First-principles data

Compound & Symmetry & Case & Theory & Remark & Energy of formation [eV per atom] & lab value \\
\hline
Ru6Co4CuNi & P3m1 & 1 + 1 superlattice & DFT-LDA & doubtful: it includes the strain energy of another functional's geometry & 0.1 & - \\
A15 trimolybdenum silicide & - & - & OFR2 & doubtful: it includes the strain energy of another functional's geometry & -0.3 & formation enthalpy = -27.82 kcal/mol (298 K) \\
Nb2Ti2MoWCo2 & P4mm & 1 + 1 superlattice & GGA-PBEsol & - & -0.1 & - \\
delta-AuSn & - & - & WC & - & -0.1 & formation enthalpy = -30.5 kJ/mol (hexagonal, 298 K) \\
GeS2 & P21/c & - & rev-vdW-DF2 & - & -0.4 & GeS2 (phase not stated): formation enthalpy = -125.4 kJ/mol (298 K) \\
ferrous chloride & - & 2D slab & DFT-LDA & doubtful: it includes the strain energy of another functional's geometry & -0.8 & - \\
D022 niobium trialuminide & I4/mmm & - & MS0 & - & -0.4 & - \\
Cu2AlInBr8 & C2 & 2 + 2 superlattice & GGA-PBEsol & - & -0.9 & - \\